Computed values

crystal & space group & system & functional & remark & result \\
\hline
PbHg2SSe2 & Cmc21 & - & PET-MAD-S 1.6 (machine-learned potential) & - & volume 31.2 Å³/atom \\
monochlorogermane & Cmc21 & pressurized to 3 GPa & r2SCAN+D3(BJ) & doubtful & harmonic average of the effective mass of holes over crystal directions 1.011 m0 \\
magnesium metaphosphate & C2/m & - & DFT (PBEsol) & doubtful & harmonic average of the effective mass of holes over crystal directions 1.900 m0 \\
Ga2ZnCo9 & P4/mmm & - & PBEsol+DMFT & - & largest lasting magnetic moment of any d shell in the paramagnetic regime 0.894 Bohr magnetons; maximum instantaneous local moment of a d shell 1.591 Bohr magnetons; m*/m_band 2.547 \\
AlKSe2 & I4/mcm & +2.4% biaxial strain parallel to (001) & HSE06 hybrid DFT & - & (001) out-of-plane strain -0.380 % \\
Ca2TlKBr6 & R3 & - & sX-LDA & - & computed VBM–CBM gap 4.62 eV \\
ordered PbS0.25Se0.25Te0.5 & Fmmm & - & PET-OMAD-S (machine-learned potential) & - & G_Hill 21.95 GPa; E_Hill 56.81 GPa; highest Γ-point phonon frequency of the simulation cell 166.0 cm⁻¹; energy relative to the Pmmm ordering -30.43 meV/atom; Poisson's ratio ν_H in the Hill approximation 0.294; polycrystalline longitudinal sound velocity 3.029 km/s \\
Hg2SnGeP4 & I-4 & - & QSGW & - & computed VBM–CBM gap 0.71 eV \\
ordered ScSe0.2S0.8 & Immm & -1.5% [100] uniaxial strain & HSEsol & - & computed VBM–CBM gap 0.00 eV \\
GaScBr6 & Fm-3m & - & SevenNet-l3i5 (machine-learned potential) & - & polycrystalline longitudinal sound velocity 3.680 km/s; transverse sound velocity v_t of the polycrystalline aggregate 1.913 km/s; θ_D from the mean sound velocity 190.7 K \\
SnMnSb2O8 & Cmmm & - & r2SCAN meta-GGA & not the ground state & magnetization M 0.41 μ_B/atom \\
AlPSe & P21/m & - & MS2 & - & harmonic average of the effective mass of holes over crystal directions 0.938 m0 \\